Within r2SCAN+SOC, the (010) face of Ti$_2$TaMo$_6$ [C2/m] (slab thickness = 19.8 Å) is found to have a density of states within about 0.2 eV of the Fermi level of 0.869 states/eV per atom. Within HSE03+SOC, the (100) surface of Pd2AuGa2 [P4/mbm] (10.7 Å film) (remark: doubtful) is found to have a density of states within about 0.2 eV of the Fermi level of 0.397 states/eV per atom. Within DFT-HSE06, the (100) face of La$_2$Sc$_2$Ge$_2$N [I4/mmm] (slab thickness = 4.4 Å) is found to have a density of states within about 0.2 eV of the Fermi level of 0.751 states/eV per atom. Within r2SCAN+D3(BJ), the (100) face of Y$_4$CS$_3$ [I4/mmm] (slab thickness = 10.8 Å) is found to have a density of states within about 0.2 eV of the Fermi level of 0.284 states/eV per atom.